{"compound": "Sr2Au3InGe4", "space_group": "P-4m2", "method": "r2SCAN", "magnitude of the In quadrupole coupling constant [MHz]": 158, "maximum indium nuclear quadrupole resonance (NQR) frequency [MHz]": 26.3}